Simulation summary

r2SCAN+rVV10 run on triclinic Co5SiP2 in P1, no. 1 finished: atomic volume = 11.0 Å³ per atom